the 180° domain wall on (010) in polar orthorhombic (Pca21) ZrO2, with the tetragonal pattern reversed and the polar layers in register, which is locally Pbca, strained across the polar axis by 0% along a and +1.5% along b by r2SCAN meta-GGA (remark: not checked against measurements) -> domain wall energy per unit area 4.6 mJ/m², barrier for the whole domain wall to move one step, with oxygen crossing the cation plane 208.6 mJ/m², change in polarisation across the wall, with O crossing the cation plane 137.9 μC/cm2
monoclinic HfO2 (space group P2_1/c, monoclinic), copper–silicon defect pair (Cu_i–Si_Hf), charge +3, C1 symmetry, local vibrational mode: the only one, mainly a stretch of O-Si by r2SCAN meta-GGA (remark: its lab check passed, but had no case like this; may lie within the host's longitudinal optical band) -> ²⁸Si→³⁰Si isotope shift of the harmonic frequency for the defect's Si atom -7.5 1/cm, change in harmonic vibrational frequency on ¹⁸O labelling of one ¹⁶O lying 1.66 Å from the Si of the defect -29.0 1/cm
gas-phase DEA channel MoF4(OH) + e⁻ → MoF4⁻ + OH by r2SCAN-D4//ωB97X-D3(BJ) (remark: not checked against measurements) -> minimum energy thermochemically required for the reaction at 0 K 1.37 eV
4H-SiC, vacancy–chlorine defect pair (VSi–ClC), 4H polytype, charge +1, spin 1, on the hexagonal site of Si and the quasi-cubic site of C, about Cs symmetry by HSE06 hybrid DFT -> net unpaired spin on all carbon atoms combined 1.88 electrons, net unpaired spin on all chlorine atoms combined 0.02 electrons, net unpaired spin on all silicon atoms combined 0.10 electrons
interstitial fluorine in amorphous InGaZnO4 quenched at 3 K/ps, at a site where it rests at charge -1 as a fluoride ion, with F bonded to In at 2.12 Å, In at 2.22 Å, Fermi level at the conduction band minimum, against ½F2 by r2SCAN meta-GGA (remark: a learned potential made the glass; not checked against measurements; one site in one model) -> formation energy in charge state -1 -2.99 eV
gas-phase reaction IrCp(CO)(N2) → IrCp(CO) + N2 by CCSD(T)//PBE0-D3(BJ) (remark: not checked against measurements; a ground state's spin is unsure) -> bond strength as the dissociation enthalpy at T = 298 K 130.8 kJ mol⁻¹
clean Mo(110), reaction SiPh(OMe)3 → C9H13O3Si* + H* (by C-H scission; SiPh(OMe)3 = trimethoxy(phenyl)silane), 1.12 nm² cell by optB88-vdW//r2SCAN+rVV10 (remark: not checked against measurements) -> reaction energy from the separated reactants to the adsorbed products -4.21 eV
amorphous SiO2 surface with an OH density of 4.1 nm⁻², reaction O-H* + Si2Cl6 → O-Si(SiCl3)Cl2* + HCl at a full inhibitor layer of (dimethylamino)trimethylsilane (bound by SiMe3(NMe2) + H* → SiC3H9* + C2H7N; 2.8 per nm²), less one molecule per cell,, 1.45 nm² cell, gas at 10 Pa by transition-state theory on ωB97M-V//r2SCAN+rVV10 (remark: not checked against measurements; one patch of a glass that a learned potential made; the slab has a lower form; with estimated vibrations) -> kB T² d ln k/dT for the reaction from the adsorbed state at 400 °C 1.23 eV, log10 k_fwd (k_fwd in s⁻¹, adsorbed reactant) at 400 °C 2.5, base-10 logarithm of the reverse rate coefficient in s⁻¹ at 400 °C 3.9, lg of the reactive collision probability at the surface at 400 °C -10.6
the gas-phase reaction AlMeCl2 → AlCl2 + Me by PBE0-D3(BJ) (remark: not checked against measurements) -> bond strength as the dissociation enthalpy at T = 298 K 336.8 kJ mol⁻¹, entropy of reaction at 298 K and 1 bar 151 J/(mol K)
h-BN (space group P6_3/mmc, hexagonal), palladium at the boron position (PdB), with the pure elements as reservoirs by r2SCAN+rVV10 with HSE06 band edges (remark: not converged with the cell's size; not checked against measurements) -> formation energy for EF in the middle of the band gap 8.67 eV, energetically most favorable charge state, Fermi level halfway between VBM and CBM 0.00 e
bixbyite In2O3 (space group Ia-3, cubic), nitrogen–germanium defect pair (NO–GeIn), charge +1, spin 1/2, on the In site with 6 O at a mean 2.18 Å, about C1 symmetry, nucleus: O with 4 In at 2.14 to 2.23 Å, 2.85 Å from the atom with the most spin by PBEsol on HSE06 geometries (remark: this charge is never the stable one) -> ¹⁷O A_iso -6.60 MHz, ¹⁷O axial hyperfine parameter b with A∥ = a + 2b -9.81 MHz, ¹⁷O CQ 0.84 MHz, Voronoi spin population of the atom 0.059 electrons
rutile TiO2 with 2 La for Ti and 2 Cl for O in 8 formula units, lowest arrangement found, stress-free, space group P1, the ideal rutile cell's axes a ≤ b by r2SCAN+rVV10 (remark: not checked against measurements; the rutile cell is probably only metastable; the rutile cell is partly reconstructed) -> cell length a 5.198 Å, unit cell parameter b 5.198 Å, lattice constant c 3.180 Å, V/f.u. 41.39 Å^3, largest absolute difference between a cell angle and 90° 14.6 degrees